Calculated properties

r2SCAN+D3(BJ)-ATM run on Au4PdSc (C2/m) finished: average DOS within approximately ±0.2 eV of the Fermi level = 0.420 states/eV per atom
r²SCAN run on CsF6Pt (R-3m) finished: ΔEf = -1.9 eV per atom